Computed values

| compound | space group | case | functional | result |
|---|---|---|---|---|
| Y₂IrPt₃Si₄ | P4̄m2, tetragonal | - | r²SCAN | volume 17 Å³ per atom |
| La₂RhIr₄Ge₃ | P4̄m2, tetragonal | - | r²SCAN | Re(ε) at 633 nm 0.31; imaginary part of the dielectric function at 633 nm 17 |
| Fe₇Ge₃ | C2/m, monoclinic | - | r²SCAN | Fe 3d electron count per atom (filled states) 6.8; occupied Fe 3d band center relative to the Fermi level -3.00 eV; Ge 4s electron count per atom (filled states) 1.5; occupied Ge 4s band center relative to the Fermi level -9.87 eV; Ge 4p electron count per atom (filled states) 3.3; occupied Ge 4p band center relative to the Fermi level -4.62 eV |
| Ta2Ni9Ir | P-1 | 193Ir Mössbauer spectrum | r²SCAN | Ir Mössbauer shift δ (w.r.t. Ir metal) 1.31 mm/s |
| EuFe2Cl8 | P2/c | - | r2SCAN+U+rVV10 | CBM effective mass 11.00 mₑ |
| KCdP | P4/nmm, tetragonal | - | r2SCAN+rVV10 | valence-band hole effective mass within the ab plane 0.38 mₑ; effective mass of holes in the c direction 27 mₑ |
| MgCoIr | Imma | - | r²SCAN | volume 15 Å³ per atom |
| C₂H₆CdCl₂N₁₀ | P2₁/c, monoclinic | - | HSE06 | theoretical minimum direct band gap 5.44 eV; theoretical SOC-corrected band gap 5.36 eV |
| BaYS₂F | P4/mmm, tetragonal | - | r2SCAN+rVV10 | mean Bader atomic volume of barium 28.4 Å3; mean Bader atomic volume of yttrium 13.1 Å3; mean Bader atomic volume of sulfur 32.8 Å3; mean Bader atomic volume of fluorine 15.7 Å3 |
| RbK₂MnS₄ | I4̄2m, tetragonal | - | r2SCAN+rVV10 | electron DOS effective mass 4.7 mₑ; effective conduction band density of states (300 K) 2.6e+20 per cm³; ΔE to next CB (same spin) 0.00 eV; hole effective mass mp* 9.1 mₑ; mh* (DOS) 14 mₑ; effective density of states in the valence band at 300 K 1.3e+21 per cm³ |
| Ba2BiUS6 | C2/m | - | r2SCAN+rVV10 | electron DOS effective mass 4.1 mₑ; effective conduction band density of states (300 K) 2.1e+20 per cm³; ΔE to next CB (same spin) 0.04 eV; mh* (DOS) 26 mₑ; effective density of states in the valence band at 300 K 3.3e+21 per cm³; spacing between the uppermost valence band and the next one of like spin 0.31 eV |
| ScRh₂B₃ | Cmcm, orthorhombic | - | r²SCAN | position of the reflectivity dip 450 nm; reflectance at the dip 45 % |
| CaY₂Ir₂ | P4/mbm, tetragonal | - | r²SCAN | L* value 76; CIELAB red-green coordinate a* 6; b* value 1; C*ab 6 |
| Na3GdMn3O3(AsO4)3 | P63/m | - | r2SCAN+U | electron DOS effective mass 3.7 mₑ; effective conduction band density of states (300 K) 1.8e+20 per cm³; ΔE to next CB (same spin) 0.00 eV; separation between the spin-up and spin-down conduction band minima 1.39 eV; hole effective mass mp* 5.6 mₑ; mh* (DOS) 4.9 mₑ |
| LaRhPtSn2 | P4/nmm | - | r²SCAN | spectral extent of optical hyperbolicity 0.00 eV; mean imaginary dielectric constant ε₂ due to interband transitions at wavelengths of 800 to 2500 nm 35 |
| Cs4FeO4 | P21/c | - | HSE06 | theoretical electronic band gap 2.3 eV |